Compound & Space group & Functional & Remark & Hole mass (harmonic mean over directions) [m_e] \\
\hline
SnGeSi2O8 & P3 & DFT-r2SCAN & doubtful & 2.618 \\